Formula & System & Method & Remark & Energy of co-adsorption of both molecules prior to reaction (exothermic negative) [eV] \\
\hline
amorphous Si₃N₄ surface with 4.3 F/nm² and 4.3 NH/nm² & etch step (*N)2(*NH)SiF + HF(g) + NH3(g) → (*N)(*NH)SiF2 + *NH + NH3(g) (HF breaking the Si-N back bond (to *N), with NH3 as the proton's relay), at the Si that starts bonded to F at 1.59, N at 1.69, N at 1.80 and N at 1.84 Å, whose 1.84 Å bond breaks, 1.16 nm² cell & r2SCAN+rVV10 & not checked against measurements; one patch of a glass that a learned potential made; one site of one small amorphous model; the surface is metastable, as it has a lower form & -1.46 \\